{"compound": "single Ni adatom at an A step (with a square microfacet) of Cu(111)", "method": "r2SCAN+rVV10", "total-energy difference, adatom at the base of the step minus adatom on the terrace [eV]": -0.763}
{"compound": "single Pt adatom at a close-packed step of Ir(100)", "method": "RPBE", "total-energy difference, adatom at the base of the step minus adatom on the terrace [eV]": -0.161}
{"compound": "single Ni adatom at an A step (with a square microfacet) of Mg(0001)", "method": "DFT (PBEsol)", "remark": "the adatom is metastable, as it's lower once it enters or rearranges the surface", "total-energy difference, adatom at the base of the step minus adatom on the terrace [eV]": -1.019}
{"compound": "a single Ti adatom at a close-packed step of Ag(100)", "method": "r2SCAN+rVV10", "remark": "the adatom is metastable, as it's lower once it enters or rearranges the surface", "total-energy difference, adatom at the base of the step minus adatom on the terrace [eV]": -0.477}